First-principles data

Calculations on trigonal GePbCSn [P3m1] with MACE-MPA-0 (machine-learned potential) yield a formation energy of 0.7 eV/atom. Calculations on rhombohedral ReSSe [R3m] with PW91 (remark: doubtful: it includes the strain energy of another functional's geometry) yield a formation energy of -0.2 eV/atom.